Simulation summary

Formula & Symmetry & Functional & Remark & V/N [Å³/atom] \\
\hline
TiCo2Bi & Fm-3m & r2SCAN & doubtful & 15.1 \\